First-principles data

## HfO2(-111) (monoclinic, hydroxylated, 2.3 terminal OH nm⁻² + 2.3 bridging OH nm⁻²), surface Hf atom (bonded to 6 O, and to F of the adsorbate; 1.8 Å below the adsorbate-free surface's top heavy atom) beside intact adsorbed SF4, coverage 0.76 per nm²
PBEsol ΔSCF on r²SCAN+rVV10 geometries results
remark: its lab check passed, but had no case like this; partly dissociated, with a bond stretched by over 18%; its calibration, in a metal, may not carry over; at best metastable, as a reacted form is lower; less sure for a transition metal in a compound
Hf 4f7/2 binding energy (referenced to the vacuum level of the adsorbate-free surface, calibrated to one measured line): 21.14 eV

## aluminum nitride, C_N–Ge_Al pair, charge +1, spin 1/2, about Cs symmetry, nucleus: Al with 3 N at 1.86 to 1.88 Å and 1 C at 2.10 Å, 2.1 Å from the atom with the most spin
PBEsol on HSE06 geometries results
remark: the isotropic part lacks core polarization
a_iso(²⁷Al): 13.4 MHz
²⁷Al dipolar hyperfine coupling b (A∥ = a_iso + 2b): 12.6 MHz